Calculated properties

With DD-r2SCANH, we obtain for a neutral oxygen-site vacancy (VO) (next to 2 Ca, 2 Mg and 2 Zn) in calcium magnesium zinc oxide CaMg6ZnO8 (P4/mmm) (32 atoms per supercell) (remark: doubtful) a calculated largest gap near EF of 2.842 eV.
With DFT-LDA, we obtain for a neutral S vacancy (site 4 of 7) in Mg2Zn6S7Se (Cm) (32-atom cell) a calculated largest gap near EF of 1.772 eV and a calculated electronic gap between occupied and empty levels of 1.772 eV.
With HSE06 hybrid DFT, we obtain for lanthanum substituting for actinium (LaAc) in AcHO2 (P21) (sublattice concentration 1/8) a calculated largest gap near EF of 5.110 eV and a calculated electronic gap between occupied and empty levels of 5.110 eV.
Calculations on antiperovskite Ba3SnO (Pm-3m) with B3LYP yield a calculated largest gap near EF of 0.576 eV and a calculated electronic gap between occupied and empty levels of 0.576 eV.